- atomic H on Cl-precovered Ru(0001) (5.9 Cl/nm²), cell cross-section 1.02 nm^2: rev-vdW-DF2 d$_{min}$(H–Ru), adsorbate H to surface Ru 1.83 Å